First-principles data

With r2SCAN+rVV10, we obtain for Li₄Co₃Sn₃Sb₂O₁₆ (Cm, #8) a quadrupole coupling eQV_zz of ¹²¹Sb of 0.79 mm/s.
With r2SCAN+rVV10, we obtain for CaCu3Fe2Sb2O12 (Pn-3) a quadrupole coupling eQV_zz of ¹²¹Sb of 0.57 mm/s.
With r2SCAN+rVV10, we obtain for Sr2Fe3Sb(PO4)6 (R3) a quadrupole coupling eQV_zz of ¹²¹Sb of 0.74 mm/s.